Simulation summary

iron disilicide in Cmce, No. 64, temperature: 600, carriers: holes, doping: 19 | r2SCAN's bands with HSE06's correction to the gap (with spin-orbit coupling) | computed band gap including spin-orbit coupling: 1.60 eV; vs measured: FeSi2 (Cmce): band gap 0.87 eV (direct, optical absorption)
CdAlSbTe in R3m, No. 160, temperature: 600, carriers: electrons, doping: 19 | r2SCAN's bands with HSE06's correction to the gap (with spin-orbit coupling) | computed band gap including spin-orbit coupling: 1.54 eV
CdAlBiTe in R3m, No. 160 | derived from HSE06 and from r2SCAN's bands fitted to HSE06's (with spin-orbit coupling) | computed band gap including spin-orbit coupling: 0.08 eV
chalcopyrite magnesium germanium diarsenide, temperature: 900, carriers: electrons, doping: 19 | r2SCAN's bands with HSE06's correction to the gap (with spin-orbit coupling) | computed band gap including spin-orbit coupling: 1.52 eV